PBEsol gives the KOsF₆ (11-20) surface (No. 148) (3.8-Å-thick slab) a net magnetic moment μ of 0.38 Bohr magnetons per atom.